DFT results

According to PBEsol+DMFT, manganese zinc oxide (MnZn$_3$O$_4$) (P$\bar{4}$3m) has a largest long-lived d-shell local moment in the paramagnetic state of 4.816 μB and a highest instantaneous on-site magnetic moment of the d electrons of 4.835 μB.

According to PBEsol+DMFT, CuFe$_2$IO$_6$ (R3) has a largest long-lived d-shell local moment in the paramagnetic state of 4.717 μB and a highest instantaneous on-site magnetic moment of the d electrons of 4.743 μB.

At the PBEsol+DMFT level, Ta2WVS8 (Pmm2) shows a largest long-lived d-shell local moment in the paramagnetic state of 0.853 μB, a highest instantaneous on-site magnetic moment of the d electrons of 1.939 μB and a mass enhancement factor of 1.543.

According to PBEsol+DMFT, LaNiO2 (P4/mmm) (-2.4% biaxial strain in the (001) plane) has a largest long-lived d-shell local moment in the paramagnetic state of 0.632 μB, a highest instantaneous on-site magnetic moment of the d electrons of 1.081 μB and a mass enhancement factor of 5.767.

According to PBEsol+DMFT, Ni3In (Pm-3m) has a largest long-lived d-shell local moment in the paramagnetic state of 0.201 μB, a highest instantaneous on-site magnetic moment of the d electrons of 1.000 μB and a mass enhancement factor of 1.914.

According to PBEsol+DMFT, Ruddlesden-Popper Sr3Fe2O6 (I4/mmm) (remark: not the ground state) has a largest long-lived d-shell local moment in the paramagnetic state of 4.626 μB and a highest instantaneous on-site magnetic moment of the d electrons of 4.661 μB.

At the PBEsol+DMFT level, tantalum nickel silicide (TaNiSi) (F$\bar{4}$3m) shows a largest long-lived d-shell local moment in the paramagnetic state of 0.031 μB, a highest instantaneous on-site magnetic moment of the d electrons of 1.035 μB and a mass enhancement factor of 1.056.

At the PBEsol+DMFT level, the Cu-Co compound CuCo$_5$ (P$\bar{6}$2m) shows a largest long-lived d-shell local moment in the paramagnetic state of 0.826 μB, a highest instantaneous on-site magnetic moment of the d electrons of 1.616 μB and a mass enhancement factor of 2.348.

At the PBEsol+DMFT level, the Ta-W-Rh compound TaW$_3$Rh$_2$ (Cmmm) shows a largest long-lived d-shell local moment in the paramagnetic state of 0.014 μB, a highest instantaneous on-site magnetic moment of the d electrons of 1.262 μB and a mass enhancement factor of 1.030.

At the PBEsol+DMFT level, the Ru-Rh-Al compound Ru$_2$RhAl$_3$ (Cmmm) shows a largest long-lived d-shell local moment in the paramagnetic state of 0.102 μB, a highest instantaneous on-site magnetic moment of the d electrons of 1.377 μB and a mass enhancement factor of 1.165.

According to PBEsol+DMFT, ordered Ti$_{0.5}$Hf$_{0.5}$S$_{0.5}$Se$_{1.5}$ (P3m1) has a largest long-lived d-shell local moment in the paramagnetic state of 0.067 μB, a highest instantaneous on-site magnetic moment of the d electrons of 1.453 μB and a mass enhancement factor of 1.084.

At the PBEsol+DMFT level, copper titanium arsenide (Cu$_2$TiAs$_2$) (P$\bar{3}$m1) (constrained to the Cu$_2$HfAs$_2$ lattice) shows a largest long-lived d-shell local moment in the paramagnetic state of 0.178 μB, a highest instantaneous on-site magnetic moment of the d electrons of 1.597 μB and a mass enhancement factor of 1.204.

According to PBEsol+DMFT, the Fe-Pt-Pd compound Fe$_2$PtPd (P4/mmm) (biaxial ε$_∥$ = +1.6%, (001) plane) has a largest long-lived d-shell local moment in the paramagnetic state of 2.787 μB and a highest instantaneous on-site magnetic moment of the d electrons of 2.942 μB.

At the PBEsol+DMFT level, hafnium cobalt boride (HfCo$_3$B) (Pm$\bar{3}$m) shows a largest long-lived d-shell local moment in the paramagnetic state of 0.081 μB, a highest instantaneous on-site magnetic moment of the d electrons of 1.395 μB and a mass enhancement factor of 1.398.

At the PBEsol+DMFT level, the Rh-Cu-Al compound RhCuAl$_3$ (I4mm) shows a largest long-lived d-shell local moment in the paramagnetic state of 0.035 μB, a highest instantaneous on-site magnetic moment of the d electrons of 1.078 μB and a mass enhancement factor of 1.029.

According to PBEsol+DMFT, chromium aluminum sulfide (CrAlS$_3$) (Cmc2$_1$) (constrained to the CrAlSe$_3$ lattice) has a largest long-lived d-shell local moment in the paramagnetic state of 3.210 μB and a highest instantaneous on-site magnetic moment of the d electrons of 3.401 μB.

At the PBEsol+DMFT level, calcium nickel carbide (CaNiC) (P4$_2$/mmc) shows a largest long-lived d-shell local moment in the paramagnetic state of 0.000 μB, a highest instantaneous on-site magnetic moment of the d electrons of 0.929 μB and a mass enhancement factor of 1.072.

According to PBEsol+DMFT, chromium titanium tantalum carbide (CrTiTaC$_3$) (Imm2) has a largest long-lived d-shell local moment in the paramagnetic state of 1.437 μB, a highest instantaneous on-site magnetic moment of the d electrons of 2.311 μB and a mass enhancement factor of 2.711.

At the PBEsol+DMFT level, titanium monosulfide (P$\bar{6}$m2) shows a largest long-lived d-shell local moment in the paramagnetic state of 0.033 μB, a highest instantaneous on-site magnetic moment of the d electrons of 1.580 μB and a mass enhancement factor of 1.195.

According to PBEsol+DMFT, cobalt gallium selenide (CoGa$_2$Se$_4$) (I$\bar{4}$2m) has a largest long-lived d-shell local moment in the paramagnetic state of 2.752 μB and a highest instantaneous on-site magnetic moment of the d electrons of 2.811 μB.

According to PBEsol+DMFT, the Mo-Zn-Al compound MoZnAl$_2$ (I4/mmm) has a largest long-lived d-shell local moment in the paramagnetic state of 0.000 μB, a highest instantaneous on-site magnetic moment of the d electrons of 1.684 μB and a mass enhancement factor of 1.085.

According to PBEsol+DMFT, D03 Fe3Ga (Fm-3m) (at 2 GPa) has a largest long-lived d-shell local moment in the paramagnetic state of 2.336 μB and a highest instantaneous on-site magnetic moment of the d electrons of 2.619 μB.

According to PBEsol+DMFT, HfRuNiSi2 (I-4m2) has a largest long-lived d-shell local moment in the paramagnetic state of 0.069 μB, a highest instantaneous on-site magnetic moment of the d electrons of 1.401 μB and a mass enhancement factor of 1.096.

At the PBEsol+DMFT level, the Sc-Ru-Cu compound Sc$_3$RuCu$_2$ (P4/mmm) shows a largest long-lived d-shell local moment in the paramagnetic state of 0.000 μB, a highest instantaneous on-site magnetic moment of the d electrons of 1.427 μB and a mass enhancement factor of 1.012.

According to PBEsol+DMFT, LiTiRhSn (F-43m) has a largest long-lived d-shell local moment in the paramagnetic state of 0.056 μB and a highest instantaneous on-site magnetic moment of the d electrons of 1.632 μB.

At the PBEsol+DMFT level, the Co-Ni compound CoNi$_2$ (I4/mmm) (biaxial ε$_∥$ = -1%, (001) plane) shows a largest long-lived d-shell local moment in the paramagnetic state of 1.055 μB, a highest instantaneous on-site magnetic moment of the d electrons of 1.677 μB and a mass enhancement factor of 2.420.

At the PBEsol+DMFT level, scandium titanium telluride (Sc$_2$TiTe$_4$) (Cmmm) shows a largest long-lived d-shell local moment in the paramagnetic state of 1.113 μB, a highest instantaneous on-site magnetic moment of the d electrons of 1.808 μB and a mass enhancement factor of 2.061.

According to PBEsol+DMFT, D019 Ti$_3$Sn has a largest long-lived d-shell local moment in the paramagnetic state of 0.268 μB, a highest instantaneous on-site magnetic moment of the d electrons of 1.693 μB and a mass enhancement factor of 1.298.

According to PBEsol+DMFT, hafnium titanium sulfide (Hf$_5$TiS$_6$) (P$\bar{6}$2m) has a largest long-lived d-shell local moment in the paramagnetic state of 0.074 μB, a highest instantaneous on-site magnetic moment of the d electrons of 1.576 μB and a mass enhancement factor of 1.044.

At the PBEsol+DMFT level, hafnium zirconium titanium nitride (Hf$_2$ZrTi$_3$N$_6$) (C2/m) (P = 6 GPa) shows a largest long-lived d-shell local moment in the paramagnetic state of 0.117 μB, a highest instantaneous on-site magnetic moment of the d electrons of 1.436 μB and a mass enhancement factor of 1.145.

At the PBEsol+DMFT level, the Co-Au compound CoAu$_3$ (P4/mmm) (remark: not the ground state) shows a largest long-lived d-shell local moment in the paramagnetic state of 1.808 μB and a highest instantaneous on-site magnetic moment of the d electrons of 1.938 μB.

According to PBEsol+DMFT, the Mn-Fe-Pb compound Mn$_2$FePb (P4/mmm) has a largest long-lived d-shell local moment in the paramagnetic state of 3.025 μB and a highest instantaneous on-site magnetic moment of the d electrons of 3.306 μB.